First-principles data

Calculations on a neutral N vacancy (site 3 of 6) in InGaN2 in P3m1 (36-atom cell, from the pure elements) with PET-OMat-S (machine-learned potential) yield an E_form of 2.64 eV. With PET-OMat-S (machine-learned potential), we obtain for a neutral F vacancy in RhF3 in R-3c (32-atom cell, Rh-rich) an E_form of 1.67 eV.